H/Ge(111) at a coverage of one H on every top-layer Ge atom, etch step (*Ge)2GeCl2 + HCl(g) → (*Ge)GeCl3 + *GeH (HCl breaking the Ge-Ge back bond; once the site has reacted with 1 HCl), 1.25 nm² cell by r2SCAN+rVV10 => change Δp in the outward component of the cell's electric dipole moment from the starting surface to the activated complex -0.11 e Å, Hirshfeld atomic charge q(Cl) of the reacting atom at the TS -0.05 e, Hirshfeld atomic charge q(H) of the reacting atom at the TS 0.00 e, Δμ$_{⊥}$ per cell (initial surface → adsorbed products, outward positive) -0.13 e Å